DFT results

compound  symmetry  case  functional  E_f [eV atom⁻¹]
Cd2SnGeS4  -  isolated sheet  PET-OMat-S (machine-learned potential)  -0.35
InGa3Al2P6  P3m1  -  PET-OMAD-S (machine-learned potential)  -0.40
CdCr2O5  Cmcm  -  PBE+U  -1.77
ZnTiCTe  R3m  -  SevenNet-l3i5 (machine-learned potential)  0.22